DFT results

IrRh2Zn intermetallic (Cmmm, orthorhombic) by MACE-MPA-0 (machine-learned potential) => Voigt–Reuss–Hill shear modulus 106.0 GPa, E_VRH 278.1 GPa, polycrystalline Poisson's ratio ν (Hill average) 0.311, polycrystalline longitudinal elastic wave velocity vl 5.343 km s⁻¹, vt (polycrystal) 2.796 km s⁻¹, elastic Debye temperature θD 384.6 K
BaMg2Pb3S6 (barium magnesium lead sulfide) (C2/m, monoclinic) by MACE-MPA-0+D3(BJ) (machine-learned potential) => Voigt–Reuss–Hill shear modulus 28.19 GPa, E_VRH 72.03 GPa, polycrystalline Poisson's ratio ν (Hill average) 0.278, polycrystalline longitudinal elastic wave velocity vl 3.986 km s⁻¹, vt (polycrystal) 2.212 km s⁻¹, elastic Debye temperature θD 254.2 K
ordered SrMgAuSi0.5Ge1.5 (C2, monoclinic) by PET-OMat-S (machine-learned potential) => Voigt–Reuss–Hill shear modulus 36.46 GPa, E_VRH 91.00 GPa, frequency of the highest optical mode at Γ in the computed cell 329.9 cm-1, formation energy referenced to the I-4m2 phases of SrMgAuSi2 and SrMgAuGe2 -1.009 meV atom⁻¹, polycrystalline Poisson's ratio ν (Hill average) 0.248, polycrystalline longitudinal elastic wave velocity vl 4.071 km s⁻¹
ordered In0.75Ga0.25P0.75Sb0.25 (Cm, monoclinic) by PBEsol => Voigt–Reuss–Hill shear modulus 29.98 GPa, E_VRH 77.24 GPa, polycrystalline Poisson's ratio ν (Hill average) 0.288, calculated Vickers hardness (empirical relation) 4.527 GPa, polycrystalline longitudinal elastic wave velocity vl 4.481 km s⁻¹, vt (polycrystal) 2.445 km s⁻¹
NaCa4B3N6 (Im-3m, cubic) by PET-OMat-S (machine-learned potential) => Voigt–Reuss–Hill shear modulus 47.68 GPa, E_VRH 119.1 GPa, elastic modulus C11 189.0 GPa, elastic modulus C12 23.83 GPa, elastic modulus C44 32.45 GPa, polycrystalline Poisson's ratio ν (Hill average) 0.248
KSrBiBr6 (P312) by PBEsol => Voigt–Reuss–Hill shear modulus 3.94 GPa, E_VRH 10.55 GPa, elastic modulus C11 22.04 GPa, elastic modulus C12 13.69 GPa, elastic modulus C13 7.65 GPa
MoSi (molybdenum silicide) (P4/nmm, tetragonal) by PET-OMAD-S (machine-learned potential) => Voigt–Reuss–Hill shear modulus 129.9 GPa, E_VRH 323.0 GPa, elastic modulus C11 309.0 GPa, elastic modulus C12 172.7 GPa, elastic modulus C13 134.5 GPa, elastic modulus C33 384.2 GPa
Hf2TiVN (P4/mmm) by SevenNet-0 (machine-learned potential) => Voigt–Reuss–Hill shear modulus 51.02 GPa, E_VRH 137.4 GPa, elastic modulus C11 262.9 GPa, elastic modulus C12 106.0 GPa, elastic modulus C13 107.4 GPa, elastic modulus C33 192.0 GPa
LiCaRuGa3 (R3m) by PET-OMAD-S (machine-learned potential) => Voigt–Reuss–Hill shear modulus 43.70 GPa, E_VRH 111.4 GPa, elastic modulus C11 126.8 GPa, elastic modulus C12 45.03 GPa, elastic modulus C13 59.30 GPa, elastic modulus C33 174.8 GPa
CaPdSi (P4/nmm) by MACE-MPA-0 (machine-learned potential) => Voigt–Reuss–Hill shear modulus 31.91 GPa, E_VRH 83.02 GPa, elastic modulus C11 112.4 GPa, elastic modulus C12 24.91 GPa, elastic modulus C13 60.98 GPa, elastic modulus C33 122.2 GPa
half-Heusler HfCoBi by PET-OMAD-S (machine-learned potential) => Voigt–Reuss–Hill shear modulus 66.78 GPa, E_VRH 171.3 GPa, elastic modulus C11 254.7 GPa, elastic modulus C12 69.67 GPa, elastic modulus C44 53.56 GPa, polycrystalline Poisson's ratio ν (Hill average) 0.283
ordered BaCa4Zn0.5Cd0.5 (I4/mmm, tetragonal) by MACE-MPA-0 (machine-learned potential) => Voigt–Reuss–Hill shear modulus 9.85 GPa, E_VRH 24.75 GPa, frequency of the highest optical mode at Γ in the computed cell 151.5 cm-1, formation energy referenced to the P4/mmm phases of BaCa4Zn and BaCa4Cd 2.864 meV atom⁻¹, polycrystalline Poisson's ratio ν (Hill average) 0.257, polycrystalline longitudinal elastic wave velocity vl 3.358 km s⁻¹
ordered In0.8Ga0.2P0.6As0.4 (R3m, rhombohedral) by PBEsol => Voigt–Reuss–Hill shear modulus 31.16 GPa, E_VRH 80.35 GPa, elastic modulus C11 109.1 GPa, elastic modulus C12 42.60 GPa, elastic modulus C13 36.32 GPa, elastic modulus C33 123.2 GPa
Sr2CaAg intermetallic (P4mm, tetragonal) by SevenNet-0 (machine-learned potential) => Voigt–Reuss–Hill shear modulus 8.50 GPa, E_VRH 22.34 GPa, elastic modulus C11 34.48 GPa, elastic modulus C12 9.88 GPa, elastic modulus C13 14.47 GPa, elastic modulus C33 33.34 GPa
SnPtS4 (tin platinum sulfide) (P3m1, trigonal), 1:1 superlattice by PET-MAD-S 1.6+D3(BJ) (machine-learned potential) => Voigt–Reuss–Hill shear modulus 27.96 GPa, E_VRH 70.27 GPa, frequency of the highest optical mode at Γ in the computed cell 370.9 cm-1, polycrystalline Poisson's ratio ν (Hill average) 0.257
NaSr2LaS4 (sodium strontium lanthanum sulfide) (P2/m, monoclinic) by PET-OMAD-S (machine-learned potential) => Voigt–Reuss–Hill shear modulus 25.42 GPa, E_VRH 65.51 GPa, polycrystalline Poisson's ratio ν (Hill average) 0.289, polycrystalline longitudinal elastic wave velocity vl 4.771 km s⁻¹, vt (polycrystal) 2.601 km s⁻¹, elastic Debye temperature θD 292.6 K